How well do first-principles methods describe Rb2NaCrCl6 (Fm-3m)?

Lattice constant a
- experiment: 10.1 Å (cubic)
- calculated, DFT (PBEsol): 10.05 Å